First-principles data

We ran EAM (force field) on FePt₄Pd [P4/mmm, No. 123] and found that its shear modulus (VRH average) is 64.79 GPa, its modulus of elasticity (Hill average) is 178.9 GPa, its elastic constant C11 is 376.8 GPa, its elastic constant C12 is 197.3 GPa, its elastic constant C13 is 221.9 GPa and its elastic constant C33 is 260.0 GPa.
We ran PET-OMat-S (machine-learned potential) on Zn₂Cd₃HgS₄Se₂ [P1, No. 1] and found that its shear modulus (VRH average) is 20.16 GPa, its modulus of elasticity (Hill average) is 53.67 GPa, its Γ-point frequency of the computational cell's topmost phonon branch is 284.9 cm-1, its Cd₃Hg₃S₄Se₂–Zn₃Cd₃S₄Se₂ mixing energy (P1 endmembers as reference) is -3.505 meV atom⁻¹, its ν_VRH is 0.331 and its longitudinal wave speed c_L in a polycrystal is 3.910 km/s.